At the DFT-PBE level, Fe2CoNiB4 (iron cobalt nickel boride) (Pm) (1 + 1 superlattice) shows a net magnetization of 0.17 μB per atom. According to MACE-MPA-0 (machine-learned potential), CNNbTa (P3m1) (2 + 2 superlattice) has an average volume per atom of 11.3 A^3/atom. According to MS2, AsGaIn2P2 (Imm2) has a computed E_g of 0.94 eV. According to DFT (LDA), As2CoMnP2 (P2) (2 + 2 superlattice) has a computed E_g of 0.00 eV.